First-principles data

PbFe3Te3 [P21/m, monoclinic] was studied in r2SCAN meta-GGA, where its crystal density equals 7.71 g cm⁻³, its crystal binding energy relative to isolated atoms equals 3.50 eV per atom and its density of states at the Fermi level equals 0.402 per eV per atom.
Rb4BiSbCl12 [R-3, rhombohedral] was studied in r²SCAN+rVV10, where its crystal density equals 3.42 g cm⁻³, its energy above the lowest-energy combination of other phases equals 11 meV atom⁻¹ and its crystal binding energy relative to isolated atoms equals 3.03 eV per atom.
Co6H [P-31m, trigonal] was studied in r2SCAN meta-GGA, where its maximum magnetic moment on an individual atom equals 1.79 Bohr magnetons, its magnetisation μ0M equals 1.84 T, its magnitude of the spin polarisation P at the Fermi energy equals 65 % and its energy by which FM order is favored over the best competing order equals 137 meV per magnetic atom.
double perovskite Ba2LuBiO6 was studied in DD-r²SCANH with spin-orbit coupling, where its lowest direct band-to-band transition energy minus band gap in DD-r2SCANH equals 0.16 eV.
YIr3B2 [P6/mmm] was studied in r2SCAN meta-GGA, where its net magnetic moment μ equals 0.00 Bohr magnetons per atom.
Within r2SCAN meta-GGA, CsMg4Sn2 [R-3m, rhombohedral] is found to have a calculated electronic band gap of 0.00 eV.
La2GaAlO6 [R-3, rhombohedral] was studied in HSE06 hybrid DFT, where its calculated electronic band gap equals 5.89 eV.
Within r2SCAN meta-GGA, YTiGe [P4/nmm, tetragonal] is found to have a calculated electronic band gap of 0.00 eV.
RbNaV2O6 [C2/c, monoclinic] was studied in r²SCAN+rVV10, where its shear modulus equals 22 GPa and its Young's modulus of elasticity equals 55 GPa.
Ca4MnS5 [R-3m, rhombohedral] was studied in r²SCAN+rVV10, where its average volume per atom equals 21.6 Å³/atom.
Within r²SCAN+rVV10, K2AgBr3F [Amm2, orthorhombic] is found to have an average volume per atom of 27.8 Å³/atom.
LiAg2O2 [P2/m, monoclinic] was studied in r2SCAN meta-GGA, where its average volume per atom equals 16.6 Å³/atom.
FeNi2Pt [P4/mmm, tetragonal] was studied in r²SCAN+rVV10, where its net magnetic moment μ equals 1.31 Bohr magnetons per atom.
RuBe3 [Fm-3m] was studied in r2SCAN meta-GGA, where its net magnetic moment μ equals 0.00 Bohr magnetons per atom.
TiRuSi [P-62m, hexagonal] was studied in r2SCAN meta-GGA, where its net magnetic moment μ equals 0.00 Bohr magnetons per atom.
Within r2SCAN meta-GGA, Rb2AgF4 [Cmce, orthorhombic] is found to have an average volume per atom of 19.2 Å³/atom.
Ti5As6 [C2/m, monoclinic] was studied in r2SCAN meta-GGA, where its ΔEf equals -0.91 eV per atom.
CoZn [Pm-3m] was studied in DFT (PBE), where its maximum magnetic moment on an individual atom equals 0.68 Bohr magnetons, its magnetisation μ0M equals 0.30 T, its magnitude of the spin polarisation P at the Fermi energy equals 88 % and its energy by which FM order is favored over the best competing order equals 12 meV per magnetic atom.
Within r2SCAN meta-GGA, K2NiF4-type Eu2TiO4 is found to have a net magnetic moment μ of 1.99 Bohr magnetons per atom.
Within r2SCAN meta-GGA, CaRh2B2 [Fddd, orthorhombic] is found to have a net magnetic moment μ of 0.00 Bohr magnetons per atom.
Within spin-polarised G0W0@HSE06 (with PBE+U's spin-orbit coupling added), rhombohedral FeF3 [R-3c] is found to have an exchange splitting of the conduction band minimum from G0W0 on top of HSE06 including spin-orbit coupling of 0.00 eV, a G0W0(HSE06) quasiparticle gap including SOC of 7.96 eV and an E(lowest empty d) − E_CBM (G₀W₀/HSE06 + SOC) of 0.00 eV.
Within r²SCAN+rVV10, LaZrPN4 [P21/m, monoclinic] is found to have an average volume per atom of 13.0 Å³/atom.
Within the RPA on formation and cohesion (on PBEsol's orbitals), YPtIn4 [Cmcm, orthorhombic] (remark: from fcc In) is found to have an E_f (RPA) of -0.55 eV per atom.
NiMnTiO4 [Imma, orthorhombic] was studied in r2SCAN meta-GGA, where its maximum magnetic moment on an individual atom equals 3.87 Bohr magnetons, its magnetisation μ0M equals 0.46 T and its energy by which FM order is favored over the best competing order equals -59 meV per magnetic atom.